compound & space group & system & functional & remark & result \\
\hline
AuCuGe$_2$La$_2$ & P$\bar{6}$m2 & - & LAK & - & electronic density of states near the Fermi level (within about 0.2 eV) 0.376 states/eV per atom \\
Ga3Al2AsBi4 & Imm2 & on the lattice of Ga3Al2AsSb4 & HSE & - & electronic density of states near the Fermi level (within about 0.2 eV) 0.010 states/eV per atom \\
SeSn$_3$Te$_2$ & R32 & - & HSE & without LO-TO splitting & highest Γ-point phonon frequency 99 cm^-1 \\
AgBaS$_2$ScSe & Cmcm & - & r²SCAN & - & volume 24 A^3/atom \\